According to r2SCAN meta-GGA, the (110) surface of Cu2GaAlS4 (space group I-4) (ending in CuGaS2 over CuAlS2 and, on the other side, ending in CuAlS2 over CuGaS2) has a surface energy γ̄ (mean of top and bottom surfaces) of 0.59 J m-2 and an isotropic part of the mean tensile surface stress of 0.4 N/m. According to r2SCAN meta-GGA, the (011̄2) surface plane of Ba₄PtO₆ (space group No. 167) (outermost layer a half layer of Ba, subsurface O) (remark: The ionisation energy lies outside the usual range, so it may be wrong) has a surface energy γ̄ (mean of top and bottom surfaces) of 0.88 J m-2 and an isotropic part of the mean tensile surface stress of 0.9 N/m. At the r2SCAN meta-GGA level, the (010) surface plane of La₃Pd₅Si (space group No. 74) (outermost layer a half layer of Pd, subsurface La and, on the other side, outermost layer a half layer of Pd, subsurface LaPdSi) shows a surface energy γ̄ (mean of top and bottom surfaces) of 1.26 J m-2 and an isotropic part of the mean tensile surface stress of 0.9 N/m. At the r2SCAN meta-GGA level, the (011) surface plane of YZr₃Ir₂ (space group No. 26) (outermost layer ZrIr, subsurface Y and, on the other side, outermost layer YZrIr, subsurface Zr) shows a surface energy γ̄ (mean of top and bottom surfaces) of 1.73 J m-2 and an isotropic part of the mean tensile surface stress of 2.0 N/m. According to r2SCAN+rVV10, the (010) surface plane of ordered Cd₀.₂₅Zn₀.₇₅Se (space group No. 38) (outermost layer CdZnSe₂, subsurface Se and, on the other side, outermost layer Se, subsurface 2 Zn) has a surface energy γ̄ (mean of top and bottom surfaces) of 0.51 J m-2 and an isotropic part of the mean tensile surface stress of 0.4 N/m. According to r2SCAN meta-GGA, the (100) surface plane of Pt₃In₇ (space group No. 229) (outermost layer PtIn₄, subsurface 2 In and, on the other side, outermost layer Pt₄In₄, subsurface PtIn₄) has a surface energy γ̄ (mean of top and bottom surfaces) of 1.15 J m-2 and an isotropic part of the mean tensile surface stress of 0.1 N/m. At the r2SCAN meta-GGA level, the (001) surface of Zr3SiC (space group Cmcm) (ending in ZrSi over Zr and, on the other side, ending in Zr over C) shows a surface energy γ̄ (mean of top and bottom surfaces) of 2.18 J m-2 and an isotropic part of the mean tensile surface stress of 2.1 N/m. According to r2SCAN meta-GGA, the (110) surface plane of V₃B₂ (space group No. 127) (outermost layer V, subsurface 2 V and, on the other side, outermost layer B, subsurface V₂B₂) has a surface energy γ̄ (mean of top and bottom surfaces) of 4.08 J m-2 and an isotropic part of the mean tensile surface stress of 3.1 N/m.